Crystal, System, Functional, Remark, d(H–I) at the TS (bond formed) [Å], d(Si–O) at the TS (bond formed) [Å], d(H–O) at the TS (bond formed) [Å], "R(O-H) in the transition-state geometry, shorter of the two bonds broken [Å]", TS bond length of the longer of the two O–H bonds that are cleaved [Å], Transition-state interatomic distance of the Si–I bond broken in the reaction [Å]
amorphous SiO2 with 4.1 OH per nm², "reaction O-H* + O-SiH2I* → (O)2SiH2* + HI (later ligand exchange; following O-H* + SiH2I2 → O-SiH2I* + HI; the grafted Si is bonded to one O of the surface), 1.45 nm² cell", r2SCAN+rVV10, one patch of a glass that a learned potential made, 2.52, 1.88, 1.55, 0.99, 1.02, 2.87